First-principles data

1. rupture of the Si–N linkage of Si(CH₃)(OH)₂-NHSiH₃ (a molecular model of SiCN) on attack by HF together with HCl in water, microsolvated by 3 additional H2O, c(preassociated etchant) = 1 mol/L, associative path: ωB97M-V/SMD//B3LYP-D4 (remark: this method missed its lab check) free energy of the pre-reaction complex with respect to the isolated reactants at 25 °C -1.7 kJ/mol, G(TS1) − G(separated reactants) for Si–F bond formation with H transfer at 25 °C 21.4 kJ/mol, free energy ΔG of the reaction intermediate referenced to infinitely separated reactants (adduct, 25 °C) -12.1 kJ/mol, relative Gibbs energy of the post-reaction complex (25 °C, separated reactants as zero) -79.8 kJ/mol
2. OH⁻-mediated Si–N bond breaking in the Si(OH)₃-NHSiH₃ cluster model of silicon nitride in water, no additional explicit waters, 1 M etchant, associative pathway: ωB97M-V/C-PCM//B3LYP-D4 (remark: this method missed its lab check; with so few waters the separated reactants lie too high, so the etchant seems too reactive) free energy of the pre-reaction complex with respect to the isolated reactants at 25 °C -70.1 kJ/mol, G_rel of the 1st TS (forming Si–O bond, 25 °C, zero at separated reactants) -18.8 kJ/mol, free energy ΔG of the reaction intermediate referenced to infinitely separated reactants (adduct, 25 °C) -61.3 kJ/mol, Gibbs energy of the Si–N cleavage/H-transfer transition state TS2 at 25 °C relative to the reactants at infinite separation -10.9 kJ/mol, relative Gibbs energy of the post-reaction complex (25 °C, separated reactants as zero) -72.5 kJ/mol
3. reaction of HCl with AlCl₂(H₂O)–NHAl(OH)₂(H₂O) (model compound for AlN) that cleaves the Al–N linkage in aqueous solution, 3 more waters included explicitly, 1 mol dm⁻³ etchant with its components already associated, metal first takes up the new ligand: r²SCAN-D4/SMD//B3LYP-D4 (remark: this method missed its lab check; a structure keeps a stray imaginary mode; includes the metal's uptake of water; the metal may hold too few waters; forms with a further bridge, which can be much lower, were left out) free energy of the pre-reaction complex with respect to the isolated reactants at 25 °C -39.8 kJ/mol